- Nb3AuN in R-3m, aluminum substitutional on gold, 1 of 7 replaced: PET-MAD-S 1.6 (machine-learned potential) substitutional energy -0.9 eV
- NbAu4 in I4/m: HSE06 hybrid DFT electronic density of states near the Fermi level (within about 0.2 eV) 0.632 states/eV per atom